Simulation summary

HSE06 hybrid DFT predicts that TiZrS3Se (Cm) (remark: doubtful: it includes the strain energy of another functional's geometry) has an E_form of -1.54 eV atom⁻¹.

r2SCAN-L gives Cu3AsSe3S (R3m) an E_form of -0.18 eV atom⁻¹.

PET-OMat-S (machine-learned potential) gives Ge3Si2C (P3m1) an E_form of 0.34 eV atom⁻¹.

r2SCAN+D3(BJ) predicts that lithium orthovanadate (I-42m) (remark: doubtful: it includes the strain energy of another functional's geometry) has an E_form of -2.57 eV atom⁻¹.

r2SCAN+D4 predicts that LaAgO (P4/nmm) has an E_form of -2.14 eV atom⁻¹.

r2SCAN+D3(BJ) gives TiSn3S3Se5 (P3m1) an E_form of -0.70 eV atom⁻¹.

GGA-PBEsol gives Rb2CaThSe4 (P2/m) an E_form of -1.67 eV atom⁻¹.

DFT-LDA predicts that TaRh (P2/m) (remark: doubtful: it includes the strain energy of another functional's geometry) has an E_form of -0.46 eV atom⁻¹.

RPA@r2SCAN gives CaInP (P3m1) an E_form of -0.73 eV atom⁻¹.

PET-OMat-S (machine-learned potential) predicts that TiTa3Si2 (Fmm2) has an E_form of -0.61 eV atom⁻¹.

SevenNet-l3i5 (machine-learned potential) gives MgPd2Ga (P4/mmm) an E_form of -0.72 eV atom⁻¹.

AM05 gives ScZn2GaAl (Imm2) (remark: doubtful: it includes the strain energy of another functional's geometry) an E_form of -0.31 eV atom⁻¹.